| compound | system | functional | remark | Hirshfeld atomic spin moment, Sr [μ_B] | net spin magnetization [μ_B] |
|---|---|---|---|---|---|
| one Sr atom on substrate-free monolayer 1H-WS2 with an isolated O_S point defect in the top S sublayer | adsorbed state for incidence from below | r2SCAN+rVV10 | the spin state depends on the k-mesh | 0.70 | 2 |